## Ca2YNbO6 (R3)
r2SCANh results
calculated band gap Eg: 5.49 eV

## PbBiO2F (Cm)
r2SCAN meta-GGA results
calculated band gap Eg: 2.56 eV